Computed values

r²SCAN predicts that Cl6 Mn1 Rb1 V1 (112̄0) (P312) (9.5 Å film) has a mean distance to the nearest neighbour of 2.448 Å, a distance between the film's outermost nuclei of 9.615 Å and a shortest distance between two atoms of 2.203 Å. r²SCAN gives Bi1 In2 Te1 (110) (Cmcm) (9.1 Å film) a mean distance to the nearest neighbour of 2.944 Å, a distance between the film's outermost nuclei of 7.718 Å and a shortest distance between two atoms of 2.870 Å. GGA-PBEsol predicts that Ag2 Al1 Mn2 S6 (010) (C2/m) (10.1 Å film) has a mean distance to the nearest neighbour of 2.285 Å, a distance between the film's outermost nuclei of 8.662 Å and a shortest distance between two atoms of 2.215 Å. GGA-PBEsol predicts that Ga3 Nb1 Ti4 (101) (I4/mcm) (9.0 Å film) has a mean distance to the nearest neighbour of 2.613 Å, a distance between the film's outermost nuclei of 7.617 Å and a shortest distance between two atoms of 2.494 Å. GGA-PBEsol gives a (100)-oriented film of Ni2 Sb1 Zr2 (about 10 Å thick (on the ordered crystal's own axes), with Au for the outermost Ni) a mean distance to the nearest neighbour of 2.600 Å, a height between the outermost atoms of 9.202 Å and a distance from a replaced site to the nearest atom of the rest of the film of 2.610 Å. r²SCAN gives Mo3 Nb4 V2 (101̄0) (P3̄m1) (11.6 Å film) a mean distance to the nearest neighbour of 2.611 Å, a distance between the film's outermost nuclei of 10.20 Å and a shortest distance between two atoms of 2.443 Å. r²SCAN gives Hf5 In1 Ru4 (110) (P4/mmm) (9.0 Å film) a mean distance to the nearest neighbour of 2.741 Å, a distance between the film's outermost nuclei of 7.051 Å and a shortest distance between two atoms of 2.594 Å. r²SCAN predicts that the (100) surface of TiVN (P21/c) (10.0 Å film) has a mean distance to the nearest neighbour of 1.987 Å, a distance between the film's outermost nuclei of 8.651 Å and a shortest distance between two atoms of 1.937 Å. r²SCAN gives As1 B3 P2 (112̄0) (P3m1) (4.9 Å film) a mean distance to the nearest neighbour of 1.942 Å, a distance between the film's outermost nuclei of 3.835 Å and a shortest distance between two atoms of 1.908 Å. HSE gives the (010) surface of YCuO3 (Pbcm) (6.1 Å film) a mean distance to the nearest neighbour of 1.905 Å, a distance between the film's outermost nuclei of 4.227 Å and a shortest distance between two atoms of 1.783 Å. HSE predicts that Se8 Sn2 Zr3 (110) (C2/m) (20.0 Å film) has a mean distance to the nearest neighbour of 2.642 Å, a distance between the film's outermost nuclei of 18.16 Å and a shortest distance between two atoms of 2.514 Å. r²SCAN predicts that the (0001) surface of ScPd3Au3 (R-3) (9.3 Å film) has a mean distance to the nearest neighbour of 2.733 Å, a distance between the film's outermost nuclei of 7.115 Å and a shortest distance between two atoms of 2.676 Å. r²SCAN predicts that S4 Sn1 Y5 (110) (I4/m) (12.5 Å film) has a mean distance to the nearest neighbour of 2.695 Å, a distance between the film's outermost nuclei of 11.71 Å and a shortest distance between two atoms of 2.578 Å. r²SCAN predicts that B2 Ca1 Rh2 (010) (Fddd) (6.9 Å film) has a mean distance to the nearest neighbour of 2.186 Å, a distance between the film's outermost nuclei of 5.480 Å and a shortest distance between two atoms of 1.941 Å. HSE gives In1 P1 Rb1 (010) (C2/m) (4.2 Å film) a mean distance to the nearest neighbour of 2.753 Å, a distance between the film's outermost nuclei of 3.384 Å and a shortest distance between two atoms of 2.492 Å. GGA-PBEsol gives F1 In1 O3 Se1 (001) (P1̄) (13.1 Å film) a mean distance to the nearest neighbour of 1.855 Å, a distance between the film's outermost nuclei of 12.08 Å and a shortest distance between two atoms of 1.694 Å. r²SCAN predicts that Hf4 In1 Rh1 (110) (P4/mmm) (4.6 Å film) has a mean distance to the nearest neighbour of 2.800 Å, a distance between the film's outermost nuclei of 2.902 Å and a shortest distance between two atoms of 2.594 Å. r²SCAN gives the (100) surface of Ni6SiS2 (I4mm) (5.2 Å film) a mean distance to the nearest neighbour of 2.225 Å, a distance between the film's outermost nuclei of 4.095 Å and a shortest distance between two atoms of 2.127 Å. r²SCAN gives Co3 Cu5 (112̄0) (R3̄m) (4.9 Å film) a mean distance to the nearest neighbour of 2.398 Å, a distance between the film's outermost nuclei of 3.628 Å and a shortest distance between two atoms of 2.362 Å. r²SCAN predicts that Ir1 La1 O1 Sb1 (100) (P4/nmm) (8.4 Å film) has a mean distance to the nearest neighbour of 2.434 Å, a distance between the film's outermost nuclei of 7.171 Å and a shortest distance between two atoms of 2.291 Å. HSE predicts that the (11-20) surface of Cd3Hg2SeTe4 (R3m) (4.5 Å film) has a mean distance to the nearest neighbour of 2.707 Å, a distance between the film's outermost nuclei of 2.913 Å and a shortest distance between two atoms of 2.581 Å. GGA-PBEsol predicts that Ag1 Al1 Ga3 (101̄0) (P6₃mc) (10.2 Å film) has a mean distance to the nearest neighbour of 2.715 Å, a distance between the film's outermost nuclei of 9.177 Å and a shortest distance between two atoms of 2.640 Å. r²SCAN gives Hg4 Mg1 Te5 (010) (R3m) (9.2 Å film) a mean distance to the nearest neighbour of 2.763 Å, a distance between the film's outermost nuclei of 7.584 Å and a shortest distance between two atoms of 2.754 Å. r²SCAN gives Cu4 Pd5 W1 (101) (P4/mmm) (11.0 Å film) a mean distance to the nearest neighbour of 2.555 Å, a distance between the film's outermost nuclei of 10.42 Å and a shortest distance between two atoms of 2.454 Å.